formula; symmetry; system; method; remark; Q with thermal equilibrium vacancies (relative to N₂) [eV]
N2 Ta1 Ti1; No. 141; vacancy-assisted diffusion of substitutional nickel on nitrogen sites, an ordered alloy; RPBE on r2SCAN geometries; "the same calculation in r2SCAN missed its lab check; diffusion in real samples may be far faster"; 3.64